- Zr8AgAuIn2 (C2/m): optB88-vdW (remark: doubtful: it includes the strain energy of another functional's geometry) energy of mixing from Zr4AgIn and Zr4AuIn in the Cmmm structure 0.278 meV/atom